Calculated properties

Task: estimate the DFT-HSE06 result for N on Si's site in beta-Si3N4 in P63/m (charge +2, spin 1/2, about Cs symmetry, nucleus: Si with 4 N at 1.73 to 1.76 Å, 3.34 Å from the atom with the most spin, mean of 2 alike).
Answer: integrated spin magnetization in the atom's Voronoi volume 0.000 electrons

Q: What does r²SCAN + spin-orbit coupling + Boltzmann transport with a constant mean free path give for Mo2N in I41/amd (r2SCAN structure) (remark: not checked against measurements; the lattice has imaginary phonons at 295 K in one or more functionals)?
A: The three-axis average of the transverse orbital MR at a field-mean free path product of 100 T nm is 1.5 %, the three-axis average of the transverse orbital MR at a field-mean free path product of 1000 T nm is 45 %, the orbital contribution to the longitudinal magnetoresistance at Bλ = 100 T nm, averaged over x, y and z is 0.69 % and the orbital contribution to the longitudinal magnetoresistance at Bλ = 1000 T nm, averaged over x, y and z is 20 %.

Task: estimate the DFT-r2SCAN result for an O atom (bonded to 1 In and 2 Ga; 3.18 Å from the defect) at interstitial H (charge -1; as H on metal; nearest metals In at 1.9 Å, Zn at 1.9 Å, In at 2.3 Å, Ga at 3.1 Å and In at 3.3 Å) in amorphous InGaZnO4 of low density (4.75 g/cm³) (remark: such values missed their lab check; a learned potential made the glass; usually not the lowest form at this charge; includes a lasting rearrangement of the glass).
Answer: C_Q(¹⁷O) 6.07 MHz and quadrupolar asymmetry parameter η$_{Q}$ 0.26

Q: What does DFT-r2SCAN give for Mo on Hf's site in monoclinic HfO2 in P21/c (in its lowest form at each charge) (remark: the supercell may bias an open shell's anisotropy; not checked against measurements)?
A: The minimum principal component of the elastic dipole tensor, charge state -1, Fermi level at the valence band maximum (positive for expansion) is -1.4 eV, the elastic dipole P$_{mid}$ (intermediate eigenvalue, positive for outward expansion of the crystal), charge -1, E$_{F}$ = VBM is 3.1 eV and the P$_{max}$(q = -1, E$_{F}$ = E$_{VBM}$), largest eigenvalue of the elastic dipole tensor (positive = expansion) is 8.0 eV.

Task: estimate the HSE06 ΔSCF on r²SCAN+rVV10 geometries result for an Al atom (bonded to 3 C, and to O of the surface) of intact adsorbed AlMe3 on amorphous Al2O3 with 7.2 OH per nm² (coverage 0.90 per nm²) (remark: not checked against measurements; one small patch, and a learned potential made the glass; the surface is metastable, as it has a lower form; at best metastable, as a reacted form is lower; a bond of the surface opens).
Answer: Al 2p3/2 chemical shift referenced to Al bonded to 3 C in trimethylaluminum (TMA) vapor -2.38 eV

Task: estimate the DFT-r2SCAN result for Y-doped, O-deficient tetragonal HfO$_{2}$ (P42/nmc) with Y on 6.25% of cation sites and compensating vacancies on 1.56% of O sites (lattice-matched to the polar phase's (111) plane under -1% biaxial strain, own minimum-energy orientation, cation disorder from a single Hf$_{30}$Y$_{2}$O$_{63}$ SQS) (remark: not checked against measurements; the tetragonal cell is distorted, and is tetragonal only on average).
Answer: average high-frequency dielectric constant ε$_{∞}$ 4.66

Q: What does PBE0-D3(BJ)//ωB97X-D3(BJ) give for dissociative electron ionisation of an isolated ReS$_{2}$ molecule giving neutral ReS, S⁺ and 2 outgoing electrons (remark: not checked against measurements; a ground state's spin is unsure)?
A: The thermodynamic threshold (T = 0 K) is 15.42 eV.

Task: estimate the scalar-relativistic MP2 result for a two-atom system of uncharged Cl and Ar in free space (pair energy minus the sum of the isolated-atom energies, lowest state found) (remark: not checked against measurements).
Answer: interaction potential at an internuclear distance of 0.5 Å 742.1 eV, interaction potential at an internuclear distance of 0.6 Å 455.3 eV, interaction potential at an internuclear distance of 0.7 Å 301.3 eV, interaction potential at an internuclear distance of 0.8 Å 203.5 eV, interaction potential at an internuclear distance of 0.9 Å 133.5 eV and interaction potential at an internuclear distance of 1 Å 86.22 eV

Task: estimate the transition-state theory on rev-vdW-DF2//r²SCAN+rVV10 result for the reaction SiH2Cl* → SiH2* + Cl* (decomposition of an adsorbed fragment; the group's Cl moves to a surface Si atom that is two bonds from its site, and its Si atom bonds to a surface Si atom that is bonded to its site) at neighbouring atoms of two dimers in one row (Si-SiH2Cl and Si-Cl) on Si(001)-(2×1), bare except at the reaction site (periodic surface cell, 2.36 nm²) (remark: r2SCAN+rVV10 missed its lab check on barriers; a spin crossing wasn't calculated; its electronic state is in doubt).
Answer: log10 k (k in s⁻¹) at 400 °C 8.1, log10 k (k in s⁻¹) at 600 °C 9.0, log10 k (k in s⁻¹) at 800 °C 9.6 and log10 k (k in s⁻¹) at 1000 °C 10.0

Task: estimate the PBE0-D3(BJ)//ωB97X-D3(BJ) result for the reaction W(CO)$_{3}$(g) + e⁻ → W(CO)$_{2}$⁻(g) + CO(g) (remark: not checked against measurements).
Answer: thermodynamic threshold (T = 0 K) 1.38 eV

Q: What does r²SCAN+rVV10 give for the reaction CH(CH3)2* → H* + C3H6(g) (β-hydride elimination; the group's β H atom goes to a surface Ge atom that is two bonds from its site) at the two atoms of one dimer (Ge-CH(CH3)2 and Ge-H) on otherwise clean Si(001)-2×1, with its top layer of Ge (slab area 2.36 nm² per cell) (remark: a state with two lone dangling bonds may have a lower, spin-polarized form; its k-points omit Γ, so the gap may be too wide)?
A: The energy of the slab's highest occupied state with respect to vacuum after reaction and desorption of any gaseous byproduct is -5.23 eV and the vacuum-referenced LUMO level of the slab after the step and desorption of any gaseous product is -4.43 eV.

Q: What does binary-encounter-Bethe (BEB) theory on Hartree-Fock orbitals with an ωB97M-V threshold give for gaseous GeH2(OMe2) (name: (dimethyl ether)dihydridogermanium) (remark: not checked against measurements)?
A: The 70 eV total electron ionisation (EI) cross-section is 11.8 Å², the 100 eV total electron ionisation (EI) cross-section is 11.3 Å², the 200 eV total electron ionisation (EI) cross-section is 8.74 Å², the 500 eV total electron ionisation (EI) cross-section is 5.05 Å² and the 1000 eV total electron ionisation (EI) cross-section is 3.04 Å².